Calculated properties

With PET-OMat-S (machine-learned potential), we obtain for Bi3RbCs2Te2SSe3 [P1, triclinic] an energy of formation of -0.70 eV per atom.
Calculations on In2AuAsTe2 [I-4m2, tetragonal] with LDA+SOC yield an elastic constant C44 of 25.36 GPa, a Poisson's ratio (Hill average) of 0.355, a longitudinal speed of sound in a polycrystal of 3.397 km/s, a transverse speed of sound in a polycrystal of 1.609 km/s and an elastic Debye temperature of 173.2 K.
Calculations on AgBrCl [P21/m, monoclinic] (uniaxial [010] strain of -1%) with rVV10 yield a lowest optical phonon at the zone centre (negative if imaginary) of 29.75 cm⁻¹.
Calculations on the Ag-Cu-Al compound AgCu2Al [I4/mmm, tetragonal] with DFT-r2SCAN yield a resistivity from phonons at 300 K (in the basal plane) of 4.748 μΩ cm, a resistivity from phonons at 300 K (along c) of 5.701 μΩ cm, an electron-phonon coupling constant λ of 0.343 and an electrons' mean free path at 300 K of 16.05 nm.
With rVV10, we obtain for W2SeS2Te [Cm, monoclinic] (uniaxial [001] strain of -0.5%) (remark: without LO-TO splitting) a top optical phonon of 392 cm⁻¹.
Calculations on the Ag-Zn-In compound Ag3ZnIn2 [P4/mmm, tetragonal] (lattice fixed to that of Mg3ZnIn2) with DFT-r2SCAN yield a mean distance to the nearest neighbour of 2.971 Å and a mean distance from the Ag site to its first shell of neighbours of 3.118 Å.
Calculations on HfTiNbN3 [I4mm] with DFT-PBEsol yield an elastic constant C33 of 509.7 GPa, an elastic constant C44 of 115.2 GPa, a Drude plasma energy (mean over directions) of 7.400 eV, a Drude plasma energy (in the basal plane) of 8.806 eV, a Drude plasma energy (along c) of 3.032 eV and a resistivity times mean free path, ρλ (mean over directions) of 7.208 10⁻¹⁶ Ω m².
Calculations on the Pd-Ni-Ag-Cu compound PdNi2AgCu2 [Cmmm, orthorhombic] with rMS-RPBEl yield an energy of formation of 0.36 eV per atom.
With DFT-HSE06, we obtain for Sr2CdO3 [Imm2] (+1.6% biaxial strain in the (001) plane) a lowest optical phonon at the zone centre (negative if imaginary) of -56.41 cm⁻¹.
With r²SCAN+rVV10, we obtain for Ba2CdB2O6 [C2/m] (+2% uniaxial strain along [010]) a volume of 13.5 Å³ per atom.
Calculations on Mg3BeS2Se2 [R3m, rhombohedral] with DFT-HSE06 yield a calculated smallest direct gap of 3.789 eV.
With DFT-PBEsol, we obtain for SnGe3Si8 [P3m1, trigonal] an elastic constant C44 of 46.39 GPa, a Poisson's ratio (Hill average) of 0.245, a Vickers hardness (empirical estimate) of 7.401 GPa, a longitudinal speed of sound in a polycrystal of 6.370 km/s, a transverse speed of sound in a polycrystal of 3.701 km/s and an elastic Debye temperature of 438.3 K.